Computed values

Task: estimate the rev-vdW-DF2 result for the RuH(PF₃)₂* ⟶ Ru(PF₃)₂* + H* dissociation on the mixed Ru/Si-terminated (110) facet of RuSi (CsCl type) (remark: this method missed its lab check).
Answer: activation barrier from the adsorbed reactant 0.59 eV

Q: What does optB88-vdW//rev-vdW-DF2 give for the reaction BC* → B* + C* on Si-terminated MnP-type RhSi(011) (axes b < a < c) (remark: the same calculation in rev-vdW-DF2 missed its lab check; only an estimate, as no saddle converged)?
A: The activation barrier from the adsorbed reactant is 1.95 eV.

Q: What does optB88-vdW//rev-vdW-DF2 give for SiI₃(a) → SiI₂(a) + I(a) on the Mo(321) facet (remark: the same calculation in rev-vdW-DF2 missed its lab check; a reactant or product has no intact minimum; further bonds break past the saddle)?
A: The activation barrier from the adsorbed reactant is 0.03 eV.

Q: What does RPBE//rev-vdW-DF2 give for the dissociation of adsorbed NH into adsorbed H and N on Ni(111)?
A: The activation barrier from the adsorbed reactant is 1.40 eV.

Q: What does optB88-vdW//rev-vdW-DF2 give for the reaction ScCl* → Sc* + Cl* on Al/Sc-terminated Al3Sc(111) precovered with 13.8 Al per nm² (surface cell area 1.16 nm²) (remark: the same calculation in rev-vdW-DF2 missed its lab check on clean surfaces' barriers)?
A: The activation barrier from the adsorbed reactant is 1.30 eV, the reverse activation barrier from the separately adsorbed products is 0.09 eV and the energy of the transition state less that on the clean surface, both relative to the gas is 0.69 eV.

Task: estimate the r²SCAN+rVV10//rev-vdW-DF2 result for the reaction Ir(CH2CHCHCH2)(Cp)* → Ir(CH2CHCHCH2)* + (Cp)* on Ir(111) (remark: the same calculation in rev-vdW-DF2 missed its lab check; the saddle is mainly another motion than the bond's breaking).
Answer: activation barrier from the adsorbed reactant 0.62 eV and energy of the transition state relative to the gas-phase reactant -0.71 eV

Q: What does rev-vdW-DF2 give for the elementary step P(CH₃)₂* → PCH₃* + CH₃* on θ-CuAl₂(001) with Al termination (remark: this method missed its lab check)?
A: The activation barrier from the adsorbed reactant is 1.39 eV.

Q: What does optB88-vdW//rev-vdW-DF2 give for the reaction NH2* → NH* + H* on Si-terminated ZrSi2(021) (axes c < a < b) (remark: the same calculation in rev-vdW-DF2 missed its lab check)?
A: The activation barrier from the adsorbed reactant is 1.28 eV.

Q: What does RPBE//rev-vdW-DF2 give for CF₂C(O)CCO(a) → CFC(O)CCO(a) + F(a) on the Cu(111) facet?
A: The activation barrier from the adsorbed reactant is 0.69 eV.

Q: What does rev-vdW-DF2 give for the surface reaction CHNH_ads → CH_ads + NH_ads at the N/Ti-terminated (100) surface of TiN (remark: this method missed its lab check)?
A: The activation barrier from the adsorbed reactant is 1.72 eV.

Q: What does RPBE//rev-vdW-DF2 give for the dissociation of Al(CH₃CH(CH₃)O)Cl* into AlCl* and CH₃CH(CH₃)O* on Al-terminated γ-TiAl(110)?
A: The activation barrier from the adsorbed reactant is 0.76 eV.

Q: What does RPBE//rev-vdW-DF2 give for the surface reaction CH₃CCH_ads → CH₃C_ads + CH_ads at the Al/Rh-terminated (110) surface of RhAl?
A: The activation barrier from the adsorbed reactant is 2.02 eV and the energy of the transition state relative to the gas-phase reactant is 0.57 eV.

Q: What does RPBE//rev-vdW-DF2 give for SiBrCl₃(ads) → SiBrCl₂(ads) + Cl(ads) on Si-terminated C54-phase TiSi₂(111) (remark: the reactant is unbound in this method, so this means little)?
A: The activation barrier from the adsorbed reactant is 0.88 eV.

Q: What does RPBE//rev-vdW-DF2 give for the reaction Ru(C2H5)(Cp)* → Ru(Cp)* + C2H5* on Ru(10-11) (remark: the barrier may be far too high, as the path may not begin at the reactant's lowest pose)?
A: The activation barrier from the adsorbed reactant is 0.34 eV.

Q: What does optB88-vdW//rev-vdW-DF2 give for the reaction AlCl3* → AlCl2* + Cl* on Rh(111) (remark: the same calculation in rev-vdW-DF2 missed its lab check)?
A: The activation barrier from the adsorbed reactant is 0.12 eV and the energy of the transition state relative to the gas-phase reactant is -2.01 eV.

Task: estimate the r²SCAN+rVV10//rev-vdW-DF2 result for the reaction SiI* → I* + Si* on Si-terminated hexagonal MoSi2(10-11) (remark: the same calculation in rev-vdW-DF2 missed its lab check; the barrier may be too low, as DFT didn't follow the whole path).
Answer: activation barrier from the adsorbed reactant 0.49 eV